Computed values

When the reaction Na-O + H2 → Na-H + H-O of one molecule with one Na-O bond in amorphous Na2Si2O5 (at one 2.41 Å bond picked for a low transition state, with the attacked Na bonded to 4 O, and the leaving O to 1 Si and 4 Na at angles of 76°, 89°, 112° and 137° to the bond) is calculated with rev-vdW-DF2 on r²SCAN+rVV10 geometries (remark: not checked against measurements; a learned potential made the glass; the search is unsure in glasses with a metal), the encounter complex energy relative to the infinitely separated molecule and glass is 0.22 eV.
We ran r²SCAN (VASP) on O substituting for As at the (111) coherent twin boundary in GaAs [#216] (a rotation twin, charge +1) (remark: not checked against measurements; uncertain by about 0.005 eV from the potential step across the fault) and found that its dopant segregation energy at the site closest to the fault plane, taken from the side of the polar fault with the lower dopant energy, negative values meaning segregation is favored is -0.051 eV.
We ran r²SCAN on HSE06 geometries on La_Al–O_i in corundum (Al2O3) (charge +2, spin 1, about C1 symmetry, nucleus: O with 3 Al at 1.85 to 1.95 Å and 1 La at 2.54 Å, 6.03 Å from the atom with the most spin) (remark: in a test radical the isotropic part was over 25% off the all-electron value) and found that its ¹⁷O A_iso is -9.99 MHz and its electron–nuclear dipolar coupling constant T for ¹⁷O (A∥ = A_iso + 2T) is -6.37 MHz.
We ran r²SCAN on an O atom (bonded to 3 In and 1 Ga; 3.47 Å from the defect) at an O vacancy (charge 0; the missing O was bonded to 1 In and 2 Ga; nearest metals Ga at 1.2 Å, In at 2.2 Å, Ga at 2.6 Å, Ga at 2.8 Å and Ga at 3.5 Å) in amorphous indium-gallium oxide (1:2 In:Ga) (remark: not checked against measurements; a learned potential made the glass; with the core hole its sign may differ) and found that its initial-state O 1s core-level binding energy shift relative to the O average in the defect-free film is -0.35 eV and its defect-induced initial-state shift in the O 1s binding energy of the same atom is -0.13 eV.
We ran r²SCAN ΔSCF on r²SCAN+rVV10 geometries on an O atom (in C9H17N2O3Zr; bonded to O and C; accepting an H bond from O) of the adsorbed product of the step O-Zr(C5H5)(NMe2)2* + O3 → O-Zr(C5H5)(NMe2)(NMeCH2-OOOH)* (earlier: ZrCp(NMe2)3 binds at O-H and loses NMe2 as HNMe2) on α-cristobalite SiO2(101) surface with 4.9 single silanol groups per nm² (coverage 0.61 per nm²) (remark: its lab check passed, but had no case like this; the product may have lower forms) and found that its ΔBE_initial(O 1s) vs. substrate peak is 1.96 eV.
When a molecule of N2 occupying an interstice in an amorphous oxide of Ga and Zn in the atomic ratio 1:2 (mean over sites beside voids) is calculated with HSE (remark: a learned potential made the glass; not checked against measurements; a lower hop is often missed; one hop doesn't show how mobile it is), the barrier height of the easiest single hop of N2 to a new site, charge state 0 is 1.62 eV.
When a metal with a share of the trapped electrons at an O vacancy holding one H (charge -1; with two electrons trapped on metals) in amorphous gallium-zinc oxide (1:5 Ga:Zn) is calculated with LAK on r²SCAN geometries (remark: such values missed their lab check; a learned potential made the glass; some sites may ionize in a larger cell; some sites aren't minima in HSE06; most sites are probably less stable than at charge +1), the absolute ⁶⁷Zn C_Q (mean of 31 sites where that metal is Zn) is 23.8 MHz, the lowest absolute value of C_Q(⁶⁷Zn) across 31 Zn-occupied sites is 9.8 MHz, the ⁶⁷Zn C_Q magnitude (max of 31 Zn sites) is 51.1 MHz, the site-to-site variation in the absolute ⁶⁷Zn quadrupole coupling constant C_Q (1σ, 31 zinc sites) is 11.0 MHz, the mean abs(C_Q) of ⁶⁷Zn over 3 sites coordinated by 2 O is 42.9 MHz and the ⁶⁷Zn quadrupole coupling constant magnitude C_Q averaged over the 6 sites where the ⁶⁷Zn bonds to 2 O and 1 H is 27.9 MHz.
We ran LAK on r²SCAN geometries on a Zn atom (neighbours O at 1.91, 2.00 and 2.02 Å; nearest metal Ga at 2.70 Å; 3.17 Å from the defect) at an O vacancy holding one H (charge 0; as H on metal; the missing O was bonded to 2 Ga and 1 Zn; nearest metals Ga at 1.8 Å, Zn at 2.0 Å, Ga at 2.4 Å, Ga at 2.6 Å and Zn at 3.2 Å) in amorphous Ga-Zn oxide (Ga:Zn = 2:1) (remark: a learned potential made the glass; it may ionize in a larger cell; this form is never the stable one in HSE06) and found that its l = 0 component of the spin population in the atom's PAW augmentation sphere is 0.033 electrons, its p-orbital spin population in the atom's PAW sphere is 0.041 electrons and its d-projected spin population within the atomic PAW sphere is 0.019 electrons.
We ran r²SCAN molecular dynamics on the recoil ejection of MoCl from the surface of initially bare Mo(110), then modified (added Cl: 7.2 per nm²) (kick along the outward normal to the group MoCl as a whole with ligands that it shared with its neighbours, which has 10 Mo-Mo, 1 Mo-Cl and 2 Cl-Mo bonds to the surface and whose Mo lies 1.90 Å below the highest atom, 0.84 nm² cell at 0 K, one trajectory after a recoil of 10.42 eV) and found that its normal kinetic energy of MoCl at 14.59 fs is 9.07 eV, its normal kinetic energy of MoCl at 30 fs is 6.58 eV, its normal kinetic energy of MoCl at 44.56 fs is 5.11 eV, its normal kinetic energy of MoCl at 67.12 fs is 3.77 eV, its normal kinetic energy of MoCl at 88.94 fs is 2.75 eV and its normal kinetic energy of MoCl at 115.12 fs is 1.84 eV.
We ran r²SCAN+rVV10 on a 1T-PtSe2-monolayer-supported Zn6 cluster (lowest flat-lying form) (remark: the flat form isn't level) and found that its d_min(Zn-Zn) in the cluster is 2.39 Å, its shortest distance to a surface Se atom is 2.51 Å, its total Bader charge of the cluster is 1.68 e, its Hirshfeld-partitioned net spin moment on the supported cluster is 0.0 Bohr magnetons and its E_adh (vs. isolated cluster at its as-adsorbed geometry, positive if bound) is 3.43 eV.
We ran DD-PBE0 on HSE06 geometries on Zn on Si's site next to interstitial Ni in diamond cubic Si [Fd-3m] (charge -1, spin 1/2, about Cs symmetry, nucleus: Si with 4 Si at 2.33 to 2.36 Å, 4.52 Å from the atom with the most spin, mean of 2 alike) (remark: the isotropic part lacks core polarization) and found that its ²⁹Si Fermi contact term is -25.4 MHz and its anisotropic HF interaction constant b for ²⁹Si (defined by A∥ = a + 2b) is -3.70 MHz.
When a bilayer of GaSe-type GaInSe2 (Se-In-Ga-Se from the bottom) on GaSe-type GaInSe2 (Se-Ga-In-Se from the bottom) sliding from AbbA BccB to AbbA CaaC stacking (sites lettered from the bottom, anions in capitals) is calculated with r²SCAN+rVV10 (remark: not checked against measurements; the shear stress is rough), the theoretical shear strength for interlayer slip is 248 MPa.